Simulation summary

1. trigonal NaAsTeO6 in P-31c, no. 163: r2SCAN shear modulus G 42 GPa, Young's modulus of elasticity 106 GPa
2. CaAl2Si2-type Cd2BaAs2 in P-3m1, no. 164: r2SCAN formation enthalpy -0.8 eV per atom
3. tetragonal Mn4ThYGe4 in P4/mmm, no. 123: r2SCAN formation enthalpy -0.6 eV per atom
4. orthorhombic Sc4PS2 in Cmcm, no. 63: r2SCAN total magnetic moment per atom 0.0 μ_B/atom
5. Cu3As in Pm-3m: r2SCAN shear modulus G 40 GPa, Young's modulus of elasticity 109 GPa
6. orthorhombic MgB2C2 in Pnnm, no. 58: r2SCAN+rVV10 total magnetic moment per atom 0.0 μ_B/atom
7. NbRe in Cmmm: r2SCAN formation enthalpy -0.2 eV per atom
8. monoclinic Tl4SiS4 in Cc, no. 9, point defect V_Si⁰, under silicon-rich conditions: r2SCAN+rVV10 formation enthalpy 3.9 eV
9. triclinic Ca2BaSi3O9 in P-1, no. 2: r2SCAN formation enthalpy -3.3 eV per atom
10. hexagonal Zr4AlN3 in P63/mmc, no. 194: r2SCAN E_form of the lowest-energy stoichiometric antisite pair 3.20 eV
11. hexagonal InY3 in P63/mmc, no. 194: PBEsol formation enthalpy -0.3 eV per atom
12. Ti4SiN3 in P63/mmc, (10-12) surface: r2SCAN+rVV10 specific surface energy 2.3 J/m^2
13. rhombohedral Cs2ZrB2O6 in R-3m, no. 166, (0001)-oriented surface: r2SCAN specific surface energy 0.1 J/m^2
14. cubic Cu5Lu in F-43m, no. 216: r2SCAN rms electron velocity at the Fermi level 3.94 10⁵ m/s, a-axis plasma frequency 4.10 eV, b-axis plasma energy ħω_p 4.10 eV, c-axis plasma frequency 4.10 eV
15. monoclinic RuLa2NaO6 in P21/c, no. 14: r2SCAN formation enthalpy -2.6 eV per atom
16. AgMg2GaTe4 in I-42m, (102) surface: the study of adsorption in HSE06 (starting from r2SCAN+rVV10's structures) ΔE_ads(CO) at the HSE06 level -0.35 eV
17. cubic MnTa in Pm-3m, no. 221: r2SCAN shear modulus G 129 GPa, Young's modulus of elasticity 332 GPa
18. tetragonal PbCu2Y2 in P4/mbm, no. 127, (201)-oriented surface: RPBE H adsorption energy (RPBE) -0.68 eV, energy of adsorption of OH (GGA-RPBE) -1.78 eV, E_ads(H) − E_ads(OH) (RPBE) 1.10 eV
19. rhombohedral Al4CdSb4S in R3m, no. 160: a search for surface states (r2SCAN) (remark: may differ on a face or cut of like energy) calculated extent of unoccupied surface states into the band gap 0.00 eV, calculated extent of occupied surface states into the band gap 0.00 eV, calculated energy range of the band gap covered by surface states 0.00 eV
20. orthorhombic CaB2C6 in Fmm2, no. 42: r2SCAN+rVV10 ρ 2.18 g cm⁻³, E_compound − E_competing phases 47 meV/atom, cohesive energy of the solid 6.99 eV per atom
21. Sc18Mo2SeO36 in P-3: r2SCANh calculated E_gap 3.6 eV
22. monoclinic Nb2NiMg2O8 in C2/c, no. 15: HSE06 calculated E_gap 4.5 eV
23. Cr2UO6 in P-31m: r2SCAN+U ρ 7.25 g cm⁻³, E_compound − E_competing phases -9 meV/atom [observed: Cr2UO6 (phase not stated): density = 7.31 g/cm³ (calculated from X-ray cell, powder X-ray diffraction)]
24. CaO2 in I4/mmm: r2SCAN+U, at the ground state's structure estimated depth of the Eu²⁺ 5d level below the conduction band minimum 0.23 eV